When an extra Ag atom in amorphous Ta4N5 (relaxed from the largest voids, mean over sites) is calculated with PBEsol on r2SCAN geometries (remark: not checked against measurements; a learned potential made the glass; the glass settled further at some sites), the formation energy with μ_Ag = E(bulk Ag) is 1.03 eV.
When interstitial La in amorphous Ta2N (initially placed in the largest voids and relaxed, averaged over sites) is calculated with PBEsol on r2SCAN geometries (remark: not checked against measurements; a learned potential made the glass; the glass settled further at some sites), the formation energy with μ_La = E(bulk La) is 0.61 eV.
When one He atom in vitreous ZrO2 (guest in the most stable position of one cell, its centre 2.2 Å from the nearest atom of the empty glass, nearest guest–host pair He–O at 2.33 Å) is calculated with rev-vdW-DF2 on r2SCAN+rVV10 geometries (remark: not checked against measurements; a learned potential made the glass), the E(host + dissolved gas) − E(host) − E(free gas) is 0.38 eV.
We ran PBEsol on r2SCAN geometries on an interstitial cobalt atom (Co_i) in tetragonal tungsten silicide in No. 139 (remark: not checked against measurements; may not be converged with the cell's size; the lone guest isn't fully relaxed) and found that its heat of solution of Co from bulk cobalt is 1.94 eV.
When a platinum-on-aluminum substitution (PtAl) in cubic ruthenium monoaluminide in No. 221 (rich conditions defined by equilibrium with the elemental solids or by vacancy formation energies falling to zero, other intermetallic or compound phases disregarded) is calculated with PBEsol on r2SCAN geometries (remark: not checked against measurements), the defect formation energy of dissolved Pt, Ru-rich chemical potentials, bulk Pt reference is 0.51 eV and the defect formation energy of dissolved Pt, Al-rich chemical potentials, bulk Pt reference is 1.76 eV.
We ran r2SCAN on r2SCAN+rVV10 geometries on one He atom in organosilicate glass (SiCOH) with one methyl group to each Si (modelled as Si22C22O33H66) (at one cell's lowest site, centred 2.59 Å from the nearest atom of the undisturbed glass, closest contact He to H 2.67 Å) (remark: not checked against measurements; the glass is a bond-switching model) and found that its E(host + dissolved gas) − E(host) − E(free gas) is 0.01 eV.
We ran RPBE on r2SCAN geometries on an interstitial aluminum atom (Al_i) in tetragonal dititanium nitride in No. 136 (remark: not checked against measurements) and found that its heat of solution of Al from bulk aluminum is 4.49 eV.
We ran optB86b-vdW on r2SCAN geometries on a copper-on-titanium substitution (CuTi) in cubic TiRu in No. 221 (remark: not checked against measurements; may not be converged with the cell's size) and found that its dissolution energy of Cu with elemental bulk Cu and Ti as reference states is 1.66 eV.
We ran r2SCAN+rVV10 on rescaled r2SCAN geometries on B trapped at a vacancy of Ni in NiSi in Pnma (B next to 4 Si and 1 Ni, including the vacancy's formation, B taken from α-rhombohedral B, removed Ni referred to the pure element) (remark: not checked against measurements) and found that its solution energy E_sol excluding zero-point energy is 3.07 eV.
We ran r2SCAN on a copper-on-carbon substitution (CuC) in hexagonal tungsten monocarbide in No. 187 (remark: not checked against measurements) and found that its E_sol(Cu), μ_Cu = E_bulk(Cu), μ_C = E(diamond) is 6.56 eV.
When an interstitial silicon atom (Si_i) in orthorhombic molybdenum mononitride in No. 62 is calculated with RPBE on r2SCAN geometries (remark: not checked against measurements; the perfect host can distort, which makes this less sure), the heat of solution of Si from bulk silicon is 6.13 eV.
We ran DD-PBE0 on r2SCAN geometries on interstitial Ni in amorphous SiO2 (charge state 0, averaged over the lowest-energy site in each cell) (remark: not checked against measurements; a learned potential made the glass; an electronic state is unsure; this method may prefer other sites) and found that its E_sol (ref. free Ni atom) is 0.13 eV.
We ran RPBE on r2SCAN geometries on interstitial Rh in amorphous ZrB2 (initially placed in the largest voids and relaxed, averaged over sites) (remark: not checked against measurements; a learned potential made the glass) and found that its formation energy with μ_Rh = E(bulk Rh) is -0.71 eV.
We ran PBE0-D3(BJ) on r2SCAN+rVV10 geometries on one Ne atom in SiOCN glass (H atomic fraction 11%, model stoichiometry Si40O40N18C10H14) (guest in the most stable position of one cell, its centre 2.57 Å from the nearest atom of the empty glass, nearest guest–host pair Ne–H at 2.57 Å) (remark: not checked against measurements; the glass is a bond-switching model) and found that its E(host + dissolved gas) − E(host) − E(free gas) is -0.09 eV.
We ran HSE06 on r2SCAN geometries on an extra magnesium atom in CH2-bridged organosilicate glass (SiCOH) with a CH2 bridge fraction of 0.25 (charge state 0, averaged over the lowest-energy site in each cell) (remark: not checked against measurements; the glass is a bond-switching model) and found that its E_sol (ref. free Mg atom) is -0.61 eV.
We ran PBEsol on r2SCAN geometries on a substitutional tungsten atom (WMo) in cubic molybdenum in No. 229 (remark: not checked against measurements) and found that its heat of solution of W from bulk tungsten is -0.01 eV.